First-principles data

Formula; System; Method; Remark; Thermodynamic threshold energy at 0 K [eV]
gas-phase electron-impact dissociative ionization e + SnF₃I → SnF₂I⁺ + F + 2e; -; r²SCAN-D4//ωB97X-D3(BJ); not checked against measurements; 13.49
electron-impact ion-pair formation from gas-phase SiF₃(OH) yielding SiF₃⁺ and OH⁻; -; B2GP-PLYP-D3(BJ)//ωB97X-D3(BJ); not checked against measurements; 13.25
PI⁻ + O dissociation channel of electron attachment to an isolated POI molecule; -; CCSD(T)//ωB97X-D3(BJ); not checked against measurements; 4.79
gas-phase dissociative electron attachment e⁻ + Si(NMe2)(OH) → Si(NMe2)⁻ + OH; -; r²SCAN-D4//ωB97X-D3(BJ); "not checked against measurements; a ground state's spin is unsure"; 4.67
gas-phase ion-pair formation e⁻ + TiCp2Me → TiCp2⁺ + CH3⁻ + e⁻; -; ωB97M-V//ωB97X-D3(BJ); not checked against measurements; 7.87
the gas-phase dissociative ionization e⁻ + dmamp → (CH3)2NCH2C(O)CH3 + CH3⁺ + 2 e⁻; parent molecule: 1-dimethylamino-2-methyl-2-propoxyl radical; B2GP-PLYP-D3(BJ)//ωB97X-D3(BJ); not checked against measurements; 9.76
gas-phase dissociative ionization e⁻ + Hmmp → mmp⁺ (rearranged) + H + 2 e⁻; parent molecule: 1-methoxy-2-methyl-2-propanol, mmp: 1-methoxy-2-methyl-2-propoxyl radical; CCSD(T)//ωB97X-D3(BJ); -; 10.12
ionizing collision of an electron with a free AlF₂(NH₂) molecule producing AlF(NH₂) + F⁺ + 2e; -; B2GP-PLYP-D3(BJ)//ωB97X-D3(BJ); not checked against measurements; 24.11
gas-phase ion-pair formation e⁻ + CoCp(CO)(N2) → CoCp(CO)⁻ + N2⁺ + e⁻; -; B2GP-PLYP-D3(BJ)//ωB97X-D3(BJ); "not checked against measurements; the double hybrid and the other functionals disagree; a ground state's spin is unsure"; 16.30
TaF₂Cl₂⁻ + Cl dissociation channel of electron attachment to an isolated TaF₂Cl₃ molecule; -; PBE0-D3(BJ)//ωB97X-D3(BJ); not checked against measurements; 2.19
CHF₂CF⁻ + F dissociation channel of electron attachment to an isolated CHF₂CF₂ molecule; parent molecule: 1,1,2,2-tetrafluoroethyl radical; PBE0-D3(BJ)//ωB97X-D3(BJ); not checked against measurements; 3.40
the gas-phase dissociative electron attachment e⁻ + Mo(CO)4(PF3) → Mo(CO)4 + PF3⁻; -; PBE0-D3(BJ)//ωB97X-D3(BJ); not checked against measurements; 1.76